Within r2SCAN, chlorine atom replacing aluminum at the Σ3 [11̄0](112) symmetric tilt grain boundary in RhAl of CsCl type (replacing Al at the most compressed boundary site, coverage of one solute atom per 0.87 nm²) (remark: not checked against measurements) is found to have a segregation energy from a substitutional site in bulk RhAl (negative if bound) of -0.14 eV.